Computed values

Calculations on an unsupported (-111) nanosheet comprising 6 cationic layers of m-HfO2 (P21/c) (with 2 H2O taken up on each face, doped with 2 N for O and 1 O vacancy per 44 Å² cell, dopants in the outermost cation layer) with PBEsol on r²SCAN+rVV10 geometries (remark: the same calculation in r2SCAN+rVV10 missed its lab check) yield an E_seg relative to the film center (negative favors segregation) of -1.889 eV per N.